Calculated properties

## hexagonal LaNiP (P63/mmc), r2SCAN structure
DFT-r2SCAN results
mean Fermi velocity: 3.14 ×10⁵ m/s

## tetragonal Au4CaCd2 (I4/mmm), r2SCAN structure
LAK results
mean Fermi velocity: 10.4 ×10⁵ m/s

## tetragonal BePd2 (I4/mmm), r2SCAN structure
DFT-PBEsol results
mean Fermi velocity: 8.67 ×10⁵ m/s

## Mo3Sb7 (Im-3m), r2SCAN structure
r2SCAN + spin-orbit coupling results
mean Fermi velocity: 2.10 ×10⁵ m/s

## hexagonal AsPtSr (P63/mmc), r2SCAN structure
DFT-r2SCAN results
mean Fermi velocity: 7.08 ×10⁵ m/s

## tetragonal BaGe3Ir (I4mm), r2SCAN structure
r2SCAN + spin-orbit coupling results
mean Fermi velocity: 6.09 ×10⁵ m/s

## hexagonal Li2Pd (P6/mmm), r2SCAN structure
r2SCAN + spin-orbit coupling results
remark: the lattice has imaginary phonons at 295 K in one or more functionals
mean Fermi velocity: 9.51 ×10⁵ m/s

## Nb2SnC MAX phase (P63/mmc), r2SCAN structure
LAK results
mean Fermi velocity: 7.20 ×10⁵ m/s

## hexagonal Ni12P7Y2 (P-6), r2SCAN structure
r2SCAN + spin-orbit coupling results
mean Fermi velocity: 2.11 ×10⁵ m/s

## cubic BRh6Ti2 (Fm-3m), r2SCAN structure
LAK results
mean Fermi velocity: 4.66 ×10⁵ m/s

## BaNi2Al9 (P6/mmm), r2SCAN structure
DFT-HSE06 results
mean Fermi velocity: 7.18 ×10⁵ m/s

## hexagonal HfRhSn (P-62m), r2SCAN structure
DFT-PBEsol results
mean Fermi velocity: 4.54 ×10⁵ m/s

## MgNiGe (Pnma), r2SCAN structure, axes b < a < c
DFT-PBEsol results
mean Fermi velocity: 5.91 ×10⁵ m/s

## cubic BLi2Pd3 (P4332), r2SCAN structure
DFT-r2SCAN results
mean Fermi velocity: 3.67 ×10⁵ m/s

## hexagonal CaHg2 (P6/mmm), r2SCAN structure
LAK results
mean Fermi velocity: 8.79 ×10⁵ m/s

## beta-GeN2Sr2, r2SCAN structure, axes a < b < c
DFT-r2SCAN results
remark: its Fermi surface is small, so slight doping could change this greatly
mean Fermi velocity: 3.16 ×10⁵ m/s

## hexagonal GeHfRu (P-62m), r2SCAN structure
LAK results
mean Fermi velocity: 5.50 ×10⁵ m/s

## A15 Nb3Pt, r2SCAN structure
DFT-HSE06 results
remark: the lattice has imaginary phonons at 295 K in one or more functionals
mean Fermi velocity: 2.99 ×10⁵ m/s

## YNi12B6 (R-3m), r2SCAN structure
DFT-r2SCAN results
mean Fermi velocity: 3.13 ×10⁵ m/s

## orthorhombic MoPt2 (Immm), r2SCAN structure, axes a < b < c
DFT-HSE06 results
remark: the lattice has imaginary phonons at 295 K in one or more functionals
mean Fermi velocity: 7.35 ×10⁵ m/s

## monoclinic Ni3Te2 (P21/m), r2SCAN structure, axes b < a < c
DFT-HSE06 results
mean Fermi velocity: 5.05 ×10⁵ m/s

## CaRu2As2 (I4/mmm), r2SCAN structure
LAK results
mean Fermi velocity: 6.39 ×10⁵ m/s

## ZrRu3C (Pm-3m), r2SCAN structure
DFT-HSE06 results
mean Fermi velocity: 6.67 ×10⁵ m/s

## hexagonal AsLuPt (P63/mmc), r2SCAN structure
DFT-PBEsol results
mean Fermi velocity: 6.55 ×10⁵ m/s

## rock-salt SeY, r2SCAN structure
r2SCAN + spin-orbit coupling results
remark: the lattice has imaginary phonons at 295 K in one or more functionals
mean Fermi velocity: 9.13 ×10⁵ m/s

## B32 GaLi, r2SCAN structure
DFT-r2SCAN results
mean Fermi velocity: 6.87 ×10⁵ m/s

## orthorhombic Au4Zr (Pnma), r2SCAN structure, axes b < a < c
DFT-HSE06 results
mean Fermi velocity: 6.20 ×10⁵ m/s

## orthorhombic La3Pt4Zn4 (Immm), r2SCAN structure, axes a < b < c
r2SCAN + spin-orbit coupling results
mean Fermi velocity: 4.26 ×10⁵ m/s

## orthorhombic AuGa (Pnma), r2SCAN structure, axes b < a < c
r2SCAN + spin-orbit coupling results
mean Fermi velocity: 10.7 ×10⁵ m/s

## hexagonal AuGeLa (P63mc), r2SCAN structure
LAK results
mean Fermi velocity: 4.18 ×10⁵ m/s

## B20 AlPt, r2SCAN structure
r2SCAN + spin-orbit coupling results
mean Fermi velocity: 5.44 ×10⁵ m/s

## hexagonal CaHgSn (P63mc), r2SCAN structure
DFT-HSE06 results
mean Fermi velocity: 5.64 ×10⁵ m/s